Calculated properties

Calculations on subsurface sulfur occupying an interstitial position in Si-terminated ZrSi2(021) (axis convention c < a < b, Γ_S = 1.6 nm⁻², preferred site between 2.58 and 5.16 Å deep) with rev-vdW-DF2 (remark: metastable, as a structure with a displaced host atom lies over 1 eV lower) yield a vertical position of S above the clean surface's outermost atoms of -5.83 angstrom, a distance from the sulfur atom to its nearest silicon neighbor of 2.06 angstrom, a distance from the sulfur atom to its nearest zirconium neighbor of 2.63 angstrom and a Bader charge on S of -1.57 e. Calculations on S/Rh(211) (stepped surface) (1.4 S atoms per nm², energetically preferred site) with rev-vdW-DF2 yield a vertical position of S above the clean surface's outermost atoms of 0.49 angstrom, a distance from the sulfur atom to its nearest rhodium neighbor of 2.36 angstrom and a Bader charge on S of -0.30 e. Calculations on the transition state for S diffusion into the stepped Ir(211) surface (S coverage 1.4 atoms/nm², between the most stable subsurface sites at depths of up to 2.15 Å and 2.15–4.3 Å) with rev-vdW-DF2 (remark: the saddle leads to a state with a displaced host atom) yield a vertical position of S above the clean surface's outermost atoms of -3.52 angstrom, a distance from the sulfur atom to its nearest iridium neighbor of 2.16 angstrom and a Bader charge on S of -0.15 e.